DFT results

According to TM, Hf4MoSi3 in I4/mcm (+1.6% biaxial strain in the (110) plane) has a density of states within about 0.4 eV of the Fermi level of 0.552 states/eV per atom.

At the SCAN+rVV10 level, trigonal Sr3RuFe2Se9 in P-3m1 shows a density of states within about 0.4 eV of the Fermi level of 0.717 states/eV per atom, a spin polarisation near the Fermi level of -30.69 % and a largest spin moment on one atom of 3.079 μB.

According to HSE06 hybrid DFT, orthorhombic In3Ga5N5As3 in Pmm2 has a density of states within about 0.4 eV of the Fermi level of 0.047 states/eV per atom.

At the DFT (PBEsol) level, orthorhombic La4SiSbSe2 in Imma (using the La4SiSbTe2 cell parameters) shows a density of states within about 0.4 eV of the Fermi level of 0.427 states/eV per atom.

According to r2SCAN meta-GGA, tetragonal Cu6Fe2GeS8 in P-4m2 (remark: not the ground state) has a density of states within about 0.4 eV of the Fermi level of 0.413 states/eV per atom, a spin polarisation near the Fermi level of 24.55 % and a largest spin moment on one atom of 3.261 μB.

According to SOGGA, monoclinic Mn2Fe2PdNi3 in C2/m has a density of states within about 0.4 eV of the Fermi level of 0.970 states/eV per atom and a largest spin moment on one atom of 3.061 μB.

At the r2SCAN meta-GGA level, monoclinic TaTi3Al8 in Cm shows a density of states within about 0.4 eV of the Fermi level of 0.397 states/eV per atom.

At the r2SCAN meta-GGA level, monoclinic CuGa2Te4 in C2 shows a density of states within about 0.4 eV of the Fermi level of 0.525 states/eV per atom and an energy relative to the I-42m order of 0.136 meV/atom.